According to LDA, cubic IrPtGe (F-43m, no. 216) has an E$_{f}$ of -0.1 eV atom⁻¹.
At the LDA level, InHgF3 (Pm-3m) shows an E$_{f}$ of -1.5 eV atom⁻¹.
At the HSE06 level, Cs2SrZn2Se3S (Cm) shows an E$_{f}$ of -1.4 eV atom⁻¹.
At the rev-vdW-DF2 level, hexagonal HfNi$_{6}$Sn (P-6m2, no. 187) shows an E$_{f}$ of -0.3 eV atom⁻¹.
According to PET-MAD-S 1.6 (machine-learned potential), monoclinic In$_{2}$Ga$_{3}$AlNP$_{5}$ (Cm, no. 8) has an E$_{f}$ of -0.4 eV atom⁻¹.
According to MACE-MPA-0 (machine-learned potential), Hf2Nb2N3 (Imm2) has an E$_{f}$ of -1.3 eV atom⁻¹.
At the r²SCAN+rVV10 level, Fe6SnGe (P4/mmm) shows an E$_{f}$ of 0.0 eV atom⁻¹.
At the MACE-MPA-0 (machine-learned potential) level, trigonal Pd$_{2}$AuSbSn (P3m1, no. 156) shows an E$_{f}$ of -0.3 eV atom⁻¹.
At the PET-MAD-S 1.6 (machine-learned potential) level, monoclinic La$_{3}$LuN$_{2}$Se$_{2}$F$_{2}$ (Cm, no. 8) shows an E$_{f}$ of -2.7 eV atom⁻¹.
According to optB88-vdW, cubic NiAgIn (F-43m, no. 216) has an E$_{f}$ of 0.2 eV atom⁻¹.
According to r2SCAN, rhombohedral CdZn$_{3}$S$_{2}$Se$_{2}$ (R3m, no. 160) has an E$_{f}$ of -0.8 eV atom⁻¹.
At the vdW-DF-C09 level, triclinic ZrTiS$_{4}$Br$_{3}$Cl (P1, no. 1) shows an E$_{f}$ of -1.5 eV atom⁻¹.
According to r²SCAN+rVV10, tetragonal K$_{2}$FeGeTe$_{4}$ (I-42m, no. 121) has an E$_{f}$ of -0.6 eV atom⁻¹.
At the PET-OMat-S (machine-learned potential) level, orthorhombic La$_{2}$CdCu (Amm2, no. 38) shows an E$_{f}$ of -0.2 eV atom⁻¹.
According to HSE06, tetragonal TaGe (I4$_{1}$/amd, no. 141) (remark: doubtful: it includes the strain energy of another functional's geometry) has an E$_{f}$ of 0.0 eV atom⁻¹.
At the PBEsol level, tetragonal SrGaN (P4/nmm, no. 129) shows an E$_{f}$ of -0.7 eV atom⁻¹.
At the r2SCAN level, monoclinic Mg$_{2}$Y$_{2}$Cu$_{2}$As$_{3}$P (Cm, no. 8) shows an E$_{f}$ of -1.0 eV atom⁻¹.
At the LDA level, monoclinic K$_{2}$HfBr$_{6}$ (potassium hexabromohafnate) (C2/m, no. 12) (remark: doubtful: it includes the strain energy of another functional's geometry) shows an E$_{f}$ of -2.0 eV atom⁻¹.
According to PBEsol, orthorhombic Li$_{5}$AuCu$_{4}$ (Cmmm, no. 65) has an E$_{f}$ of -0.1 eV atom⁻¹.
At the LDA level, tetragonal Na$_{2}$ZnSiSe$_{4}$ (I-4, no. 82) shows an E$_{f}$ of -0.8 eV atom⁻¹.
At the r2SCAN level, monoclinic KTlPdClBr$_{3}$ (Pm, no. 6) shows an E$_{f}$ of -1.2 eV atom⁻¹.
At the r2SCAN level, rhombohedral CsBrCl$_{2}$ (caesium dichlorobromide) (R-3m, no. 166) shows an E$_{f}$ of -1.3 eV atom⁻¹.
According to HSE06+D3(BJ), monoclinic HfTiSe$_{2}$Te$_{2}$ (Pm, no. 6) has an E$_{f}$ of -1.1 eV atom⁻¹.
According to SCAN, rhombohedral Hf$_{2}$IrAl$_{3}$ (R-3m, no. 166) has an E$_{f}$ of -0.8 eV atom⁻¹.